Simulation summary

* half-Heusler ScPdSb: r2SCAN+rVV10 density 7.19 g/cm³, energy above competing phases -187 meV/atom, cohesive energy 4.96 eV/atom
* Gd2Mg3Au5 (R-3m): r2SCAN+rVV10 volume 20.2 Å³ per atom
* CrF3 (R-3c): r2SCAN+U fit to orders magnon bandwidth by the fit to orders 6 meV, Curie-Weiss temperature by the fit to orders -24 K, magnon speed by the fit to orders 1.8 km/s, mean-field Néel temperature by the fit to orders 31 K; vs experiment: Curie-Weiss temperature = -124 K
* K2PtBr4 (P4/mmm): r2SCAN formation energy -1.30 eV per atom; vs experiment: formation enthalpy = -915 kJ/mol (298 K)
* CsCu2NbSe4 (Ama2): HSE06 computed least direct gap 2.45 eV
* Rb2CoSe2 (Ibam): r2SCAN magnetic moment 0.00 μB per atom
* Sr2FeRuO6 (P2_1/c): r2SCAN+U largest atomic moment 3.93 μB, magnetisation 0.00 T, lead of parallel spins over the best other order -61 meV per magnetic atom
* TiPtGa (P6_3/mmc): r2SCAN shear modulus 60.1 GPa, Young's modulus 161 GPa